compound & space group & case & functional & remark & formation energy E$_f$ [eV] \\
\hline
Ti2C & Fd-3m & neutral Ti vacancy, 24-atom cell, Ti-rich & r2SCAN & - & 4.99 \\
AgLaSeTe & R-3m, rhombohedral & neutral Se self-interstitial, 32-atom simulation cell, with respect to the elemental phases & r2SCAN-L & doubtful: it includes the strain energy of another functional's geometry & 0.53 \\